{"compound": "ScNbO4", "space_group": "I41/a", "method": "DFT-PBEsol", "remark": "doubtful: it includes the strain energy of another functional's geometry", "formation energy [eV per atom]": -3.17}
{"compound": "zinc blende InSb (110)", "system": "t_film = 11.6 Å", "method": "PET-OMat-S (machine-learned potential)", "specific surface energy [J m⁻²]": 0.35}
{"compound": "Cu3In2AlO6", "space_group": "C2/m", "system": "neutral V_Cu (4-fold site), 36-atom supercell, elemental reference states", "method": "SevenNet-0 (machine-learned potential)", "energy of formation [eV]": 0.94}
{"compound": "SnGeSi (100)", "space_group": "C2/m", "system": "18.7 Å film with H-terminated surfaces", "method": "DFT-PBE", "VBM depth below vacuum [eV]": 4.19}